DFT results

PBEsol predicts that orthorhombic NiPdPtFe (Pmmm) (-1.2% equibiaxial strain in (100)) has a maximum first-shell Pd–neighbour separation r_max of 2.654 Å and an out-of-plane strain normal to (100) of 1.539 %.

GFN1-xTB (tight binding) gives tetragonal In3P2As (I-4m2) a V/N of 27 Å³ per atom.

PBEsol predicts that monoclinic Rb6ClBr5 (C2/m) has a calculated minimum direct energy gap of 4.138 eV.

rev-vdW-DF2 predicts that orthorhombic GaCuO2 (Cmc21) (uniaxial strain ε = +0.8% along [001]) has a maximum first-shell Ga–neighbour separation r_max of 1.989 Å and an avg. transverse strain ε_T of -0.219 %.

SCAN gives rhombohedral ScInZn3O6 (R3m) (constrained to the Zn3InGaO6 lattice) a hole effective mass (harmonic mean over directions) of 1.148 mₑ.

r2SCAN predicts that trigonal Al2TiLaO6 (P-3m1) has an electronic density of states near the Fermi level (within about 0.2 eV) of 0.351 states/eV per atom, a spin polarisation of the electronic states near the Fermi level of 100 % and a largest on-site spin moment of 0.936 μ_B.

GFN1-xTB (tight binding) predicts that monoclinic ordered Sn0.5Ge0.5 (P2) has a V/N of 20 Å³ per atom.

MS2 predicts that monoclinic ZnC2Se2 (Pc) (+2.4% equibiaxial strain in (010)) (remark: doubtful: so small a gap may close between the k-points) has a calculated band gap of 0.1 eV.